{"compound": "trigonal InAlSeTe", "space_group": "P3m1", "system": "two-dimensional (2D) nanosheet, 3 layers", "method": "r2SCAN", "calculated band gap [eV]": 0.94}
{"compound": "trigonal InGaNAs", "space_group": "P3m1", "method": "PBEsol", "lattice constant a [Å]": 3.746, "lattice constant c [Å]": 6.188}
{"compound": "SnGe", "space_group": "P3m1", "system": "Bi substituting for Sn (site 3 of 4), 25% Bi", "method": "PBEsol", "density of states within about 0.4 eV of the Fermi level [states/eV per atom]": 0.353}
{"compound": "wurtzite AlN", "method": "PBEsol", "shear modulus (Hill average) [GPa]": 119.1, "Young's modulus (Hill average) [GPa]": 298.2, "elastic constant C11 [GPa]": 378.6, "elastic constant C12 [GPa]": 136.3, "elastic constant C13 [GPa]": 106.7, "elastic constant C33 [GPa]": 353.4, "experiment": "shear modulus = 131 GPa, Young's modulus = 345 GPa (298 K), C11 = 410 GPa (wurtzite, 300 K), C12 = 140 GPa (hexagonal, single crystal, extracted by fitting measured SAW data, surface acoustic wave velocities), C13 = 99 GPa (wurtzite, 298 K), C33 = 388.5 GPa (single crystal, ultrasonic pulse-echo)"}